First-principles data

Compound  Space group  System  Method  Result
Sr2Ca2As2O  I4/mmm  -  derived from HSE06, and from the study of doping limits (r2SCAN+rVV10, against HSE06's band edges)  span between the two doping limits 3.09 eV
MgZrO3  R-3  (01-15) surface  r2SCAN+rVV10  surface energy 1.47 J/m2
rocksalt MgSe  -  -  r2SCAN+rVV10  binding energy of a hydrogen-like donor 19.0 meV; orbital radius of a hydrogen-like donor 22.8 Å; static permittivity that screens a point charge 16.3
CdPd3S4  P4_2/m  -  r2SCAN+rVV10  net moment 0.00 μB/atom